DFT results

DFT (PBEsol) gives the RbMgCrBr6(11-20) surface (space group #149) (thickness t = 13.3 Å) a surface energy of 0.2 J/m2. PET-OMat-S (machine-learned potential) gives the (11-20) surface of Ru2Rh2Co3 (space group R3m) (5.2 Å film) a surface energy of 2.4 J/m2. r2SCAN+D3(BJ)-ATM predicts that the Ba3Zn2P4(010) surface (space group #12) (thickness t = 6.5 Å) has a surface energy of 0.9 J/m2. HISS gives the HfIrCoAl(110) surface (space group #216) (thickness t = 4.3 Å) (remark: doubtful: it includes the strain energy of another functional's geometry) a surface energy of 2.4 J/m2. HSE06 hybrid DFT predicts that the SrCuNiP2(100) surface (space group #119) (thickness t = 6.0 Å) (remark: doubtful: it includes the strain energy of another functional's geometry) has a surface energy of 1.1 J/m2. HSE06 hybrid DFT predicts that the (110) surface of CrRh (space group P4/mmm) (11.1 Å film) (remark: doubtful: it includes the strain energy of another functional's geometry) has a surface energy of -2.0 J/m2. HISS gives the HgZn3S4(11-20) surface (space group #156) (thickness t = 7.7 Å) (remark: doubtful: it includes the strain energy of another functional's geometry) a surface energy of 0.4 J/m2. HSEsol predicts that the La5CoAu2(100) surface (space group #55) (thickness t = 9.0 Å) (remark: doubtful: it includes the strain energy of another functional's geometry) has a surface energy of 0.7 J/m2. MACE-MPA-0 (machine-learned potential) gives the MgHg2Te3(100) surface (space group #44) (thickness t = 9.2 Å) a surface energy of 0.1 J/m2. DFT (PBEsol) predicts that the (100) surface of Pt4Zn3Ga (space group I4/mmm) (4.0 Å film) has a surface energy of 1.8 J/m2. PET-MAD-S 1.6 (machine-learned potential) predicts that the BaZn2(110) surface (space group #74) (thickness t = 8.4 Å) has a surface energy of 0.6 J/m2. r2SCAN meta-GGA gives the TiAg2(10-11) surface (space group #191) (thickness t = 6.7 Å) a surface energy of 1.3 J/m2. DFT (PBEsol) predicts that the (101) surface of WNi4 (space group I4/m) (11.9 Å film) has a surface energy of 3.2 J/m2. HSE06 hybrid DFT gives the MgRuO4(001) surface (space group #13) (thickness t = 12.6 Å) (remark: doubtful: it includes the strain energy of another functional's geometry) a surface energy of 0.6 J/m2. DFT (PBEsol) gives the MnFeNiGa(110) surface (space group #216) (thickness t = 8.0 Å) (remark: doubtful) a surface energy of 2.2 J/m2. PET-MAD-S 1.6 (machine-learned potential) predicts that the Ca2Cu3Ge(10-10) surface (space group #194) (thickness t = 4.6 Å) has a surface energy of 0.9 J/m2.